{"compound": "TiAlAs", "space_group": "Fdd2", "system": "(010)-oriented surface, 6.7 Å thin film", "method": "r2SCAN+rVV10", "vacuum work function [eV]": 3.99}
{"compound": "ordered Ta0.8Nb0.2C", "system": "slab model of the (100) surface, ~9 Å slab cut parallel to {211} of the cubic parent structure, with W occupying the outermost Ta sites", "method": "optB86b-vdW", "vacuum work function [eV]": 4.98}